Simulation summary

GGA-PBE run on Zn4SSeTe2 (Amm2, no. 38), Cu substituting for Zn (next to 2 Se and 2 Te), 25% Cu doping finished: theoretical widest band gap in the vicinity of the Fermi level = 0.384 eV, theoretical energy separation between the highest filled and lowest empty states = 0.000 eV